r2SCAN meta-GGA gives Ba2PPt6Sn (space group C2/m) a Sn 5p orbital occupancy per atom of 3.0, a barycentre of the filled part of the Sn 5p band referenced to the Fermi energy of -3.67 eV, a P 3p orbital occupancy per atom of 3.6 and a barycentre of the filled part of the P 3p band referenced to the Fermi energy of -5.38 eV.
r2SCAN meta-GGA predicts that F6NaPbRb2 (space group I4/m) has an ab-plane effective electron mass of 2.7 m_e and an electron mass parallel to the c-axis of 4.8 m_e.
r2SCAN meta-GGA predicts that AlBiY4 (space group F-43m) has a site-resolved magnetic moment (Al) of 0.05 Bohr magnetons.
r2SCAN meta-GGA gives PuRu2Si2 (space group I4/mmm) a Pu 6d orbital occupancy per atom of 2.4, a barycentre of the filled part of the Pu 6d band referenced to the Fermi energy of -3.40 eV, a Pu 5f orbital occupancy per atom of 5.2, a barycentre of the filled part of the Pu 5f band referenced to the Fermi energy of -1.12 eV, a Ru 4d orbital occupancy per atom of 7.5 and a barycentre of the filled part of the Ru 4d band referenced to the Fermi energy of -2.56 eV.
r2SCAN meta-GGA predicts that V6Cr5Co (space group Immm) has a volume of 12 A^3/atom.
r2SCAN meta-GGA gives Ti4C2PS (space group P-6m2) an interband ε_2 at 3 eV of 12 and an interband ε_2 at 5 eV of 11.
r2SCAN meta-GGA predicts that ordered Ba0.5Sr0.5Ag (space group Amm2) has an intraband plasma frequency of 3.66 eV, a root-mean-square Fermi velocity of 5.04 ×10⁵ m/s, a resistivity–mean free path product (ρλ) of 19.9 ×10⁻¹⁶ Ω m², a minimum plasma frequency of 2.99 eV, a maximum Drude plasma frequency of 4.23 eV and a ρλ product along the best axis of 16.0 ×10⁻¹⁶ Ω m².
r2SCAN meta-GGA gives BS4Y5 (space group I4/m) a C11 of 194 GPa, a C12 of 46.0 GPa, a C13 of 29.0 GPa, a C33 of 235 GPa, a C44 of 49.9 GPa and a C66 of 62.9 GPa.
r2SCAN meta-GGA gives PRu5V2 (space group Pbam) a C11 of 479 GPa, a C12 of 170 GPa, a C13 of 222 GPa, a C22 of 499 GPa, a C23 of 219 GPa and a C33 of 421 GPa.
r2SCAN meta-GGA predicts that Mg2CuAl3 (space group P63/mmc) has a nearest-neighbour bond length d(Cu–Al) of 2.57 Å and a nearest-neighbour bond length d(Mg–Al) of 2.99 Å.
r2SCAN+rVV10 predicts that C7H6AgNO2 (space group Pna2_1) has a m*_h,a of 1.0 m_e, a hole eff. mass (c direction) of 3.0 m_e and a m_h* (∥ b) of 19 m_e.
r2SCAN meta-GGA predicts that the 119Sn Mössbauer spectrum of La2PPd2Sn (space group P-6m2) has a Sn IS vs. CaSnO3 or SnO2 of 1.76 mm/s.
r2SCAN meta-GGA gives BLa2Pt6Sn (space group R-3m) an interband ε_2 at 0.5 eV of 46, an interband ε_2 at 0.75 eV of 26, an interband ε_2 at 1 eV of 29, an interband ε_2 at 1.25 eV of 33, an interband ε_2 at 1.5 eV of 26 and an interband ε_2 at 2 eV of 25.
r2SCAN meta-GGA gives C2SbSc4Sn (space group P-6m2) a real part of the dielectric function at 633 nm of -0.25 and an imaginary part of the dielectric function at 633 nm of 17.
r2SCAN+rVV10 predicts that BaBiSn2Sr (space group Imm2) has a Bi 6s orbital occupancy per atom of 1.8, a barycentre of the filled part of the Bi 6s band referenced to the Fermi energy of -10.60 eV, a Bi 6p orbital occupancy per atom of 4.2 and a barycentre of the filled part of the Bi 6p band referenced to the Fermi energy of -1.76 eV.
r2SCAN meta-GGA predicts that Fe3O3S2Sr2 (space group Pbam) has an electron density-of-states effective mass of 9.4 m_e, an effective conduction band density of states (300 K) of 7.2e+20 cm⁻³, an energy separation to the next conduction band of the same spin of 0.00 eV, a hole effective mass m_h* of 22 m_e, an effective hole mass for density of states calculations of 13 m_e and an effective density of states at the valence band edge at 300 K of 1.1e+21 cm⁻³.
r2SCAN meta-GGA gives V8W (space group I4/mmm) a ΔH_f of 0.0 eV atom⁻¹.
r2SCAN meta-GGA gives NASICON-type Ge3Hf2Na4O12 a C11 of 203 GPa, a C12 of 82.7 GPa, a C13 of 60.1 GPa, a C33 of 118 GPa, a C44 of 55.4 GPa and a C14 of -5.9 GPa.
r2SCAN meta-GGA predicts that Ca2Li2O10Ta3 (space group I4/mmm) has a lightness (L*) of 30, a CIE 1976 a* coordinate of -4, a CIELAB b* of -8 and a chroma in the CIE L*a*b* colour space of 9.
r2SCAN+rVV10 predicts that Br2CeEuO2 (space group P4mm) has a calculated VBM–CBM gap of 0.0 eV.
r2SCAN meta-GGA gives Fe3PdPt2 (space group Imma) a C44 of 102 GPa, a C55 of 135 GPa and a C66 of 99.5 GPa.
r2SCAN meta-GGA gives AlCrFe2 (space group P4mm) a net magnetic moment μ of 0.0 Bohr magnetons per atom. Experiment gives AlCrFe2 (L2_1, Fm-3m) a saturation moment per atom of 0.417 μB.
r2SCAN+U predicts that BiInNi2O6 (space group R3) has a Bi 6s orbital occupancy per atom of 1.1, an occupied Bi 6s band centre relative to the VBM of -9.22 eV, a Bi 6p orbital occupancy per atom of 1.1, an occupied Bi 6p band centre relative to the VBM of -4.49 eV, a Ni 3d orbital occupancy per atom of 8.2 and an occupied Ni 3d band centre relative to the VBM of -2.43 eV.
r2SCAN+U gives B2MnO6Zr (space group R-3) a spacing between the uppermost valence band and the next one of like spin of 0.04 eV.